1. amorphous SiO2 with 4.1 OH per nm², etch step (*O)Si(OH)3 + HCOOH(g) → *OH + Si(OCHO)(OH)3(g) (HCOOH breaking the last Si-O back bond; once the site has reacted with 2 H2O), at the Si that starts bonded to O at 1.61, O at 1.61, O at 1.63 and O at 1.65 Å, whose 1.63 Å bond breaks, 1.45 nm² cell: r2SCAN+rVV10 (remark: this method missed its lab check on barriers; a higher saddle may lie on the way; one patch of a glass that a learned potential made; one site of one small amorphous model; the surface is metastable, as it has a lower form) energy barrier from the adsorbed reactants to the transition state 1.64 eV, ΔETS vs. isolated reactants 0.66 eV, Ea,rev (from adsorbed products) 1.13 eV, overall Ea (max. rise from any state to a later one, incl. desorption) 1.75 eV
2. mono-F-terminated Si(100)-(2×1) (one F bonded to each dimer atom), etch step (*Si)2(*SiF)Si• + C2F6(g) → (*Si)2(*SiF)SiF + CF3(CF2)(g) (the dangling bond taking F from C2F6), A = 1.18 nm² per surface cell: RPBE//r2SCAN+rVV10 (remark: r2SCAN+rVV10 missed its lab check on barriers; its electronic state is in doubt; semilocal DFT tends to lower or remove radicals' barriers) intrinsic activation energy (relative to the adsorbed reactant) 0.95 eV, ΔETS (relative to the separated reactants) 1.21 eV, reverse activation barrier relative to the adsorbed products 1.34 eV, overall activation barrier including product desorption (maximum energy increase from any state to a subsequent one) 1.21 eV